Simulation summary

Formula, Space group, System, Functional, Remark, Defect formation energy [eV]
CuAl₂Se₄, #111, "neutral aluminum vacancy (V_Al), vs. pure elements, 28 atoms/cell", HSE06, doubtful: it includes the strain energy of another functional's geometry, 3.26
CaRh₃O₄, #223, "neutral oxygen vacancy (V_O), vs. pure elements, 32 atoms/cell", MACE-MPA-0 (machine-learned potential), -, 3.44
alpha-cristobalite GeO2, P41212, "neutral O vacancy, 24-atom cell, Ge-rich", LDA, doubtful: it includes the strain energy of another functional's geometry, 0.70
Sr₄Sb₃, #220, "neutral antimony vacancy (V_Sb), 28-atom supercell, Sr-rich conditions", PBEsol+D3(BJ), doubtful: it includes the strain energy of another functional's geometry, -1.56
YSc₅AlN₇, #8, "neutral nitrogen vacancy (V_N) (site 1 of 7), vs. pure elements, 28 atoms/cell", PBEsol, -, 3.64
In₈PAs₆Sb, #42, "neutral lithium interstitial (Liᵢ), vs. pure elements, 32 atoms/cell", vdW-DF2, doubtful: it includes the strain energy of another functional's geometry, -0.07
YRhNiB₂C, #119, "neutral interstitial carbon (Cᵢ), vs. pure elements, 30 atoms/cell", PBEsol, -, 2.50
CaY2HfP4, P2/m, "neutral Hf-on-Y antisite (site 1 of 2), 32-atom cell, from the pure elements", HSE06, doubtful: it includes the strain energy of another functional's geometry, 1.31
Y₂Pt₃ZnGa₄, #115, "neutral yttrium vacancy (V_Y), vs. pure elements, 30 atoms/cell", PET-OMAD-S (machine-learned potential), doubtful: it relaxed to a cell whose proportions differ from the given one's by over 8%, 4.03
Pb2Sn2S3Se, P4mm, "neutral S-on-Se antisite, 32-atom cell, from the pure elements", LDA, -, -0.19
LaLuCu₂O₂Se₂, #99, "neutral lanthanum vacancy (V_La), vs. pure elements, 32 atoms/cell", HSE06, doubtful: it includes the strain energy of another functional's geometry, 9.93
Rb2OsO2F4, C2/m, "neutral Os vacancy, 36-atom cell, from the pure elements", r²SCAN+D3(BJ)-ATM, doubtful: it includes the strain energy of another functional's geometry, 7.84
BaLa₈Ir₄, #2, "neutral nitrogen interstitial (Nᵢ), vs. pure elements, 26 atoms/cell", BEEF-vdW, doubtful: it includes the strain energy of another functional's geometry, -1.60
CaPd3S4, Pm-3n, "neutral Pd vacancy, 32-atom cell, from the pure elements", r²SCAN-L, -, 2.31
CdSnGe₂O₇, #74, "neutral tin on the cadmium site (Sn_Cd), vs. pure elements, 44 atoms/cell", BLYP, doubtful: it includes the strain energy of another functional's geometry, 1.21
In₆N₅As, #156, "neutral nitrogen vacancy (V_N) (site 3 of 5), vs. pure elements, 36 atoms/cell", rVV10, doubtful: it includes the strain energy of another functional's geometry, 1.36
Cd₃Hg₅Te₈, #8, "neutral hydrogen interstitial (Hᵢ), vs. pure elements, 32 atoms/cell", SevenNet-0 (machine-learned potential), -, 0.72
ScIn2AlO6, R3, "neutral In-on-Al antisite, 40-atom cell, from the pure elements", PBEsol, -, 3.89
Fe₃Pt₂Ni₃, #47, "neutral iron vacancy (V_Fe) (site 1 of 3), vs. pure elements, 32 atoms/cell", r2SCAN, -, 1.60
Mg14NbCu, P-6m2, "neutral Mg vacancy (next to 10 Mg and 2 Nb), 48-atom cell, from the pure elements", rev-vdW-DF2, doubtful: it includes the strain energy of another functional's geometry, 1.36
MnSe, #119, "neutral interstitial selenium (Seᵢ), 32-atom supercell, Se-rich conditions", r2SCAN, -, 2.22
MnAu₉Ag₂, #123, "neutral hydrogen interstitial (Hᵢ), vs. pure elements, 24 atoms/cell", PET-OMat-S (machine-learned potential), not the ground state, 0.82
TaW3S5Se3, Cm, "neutral S vacancy (site 5 of 5), 24-atom cell, from the pure elements", r²SCAN+SOC, doubtful: it includes the strain energy of another functional's geometry, 3.41
Ta₃Mo, #71, "neutral tantalum vacancy (V_Ta) (site 1 of 2), 36-atom supercell, Ta-rich conditions", MACE-MPA-0 (machine-learned potential), -, 3.65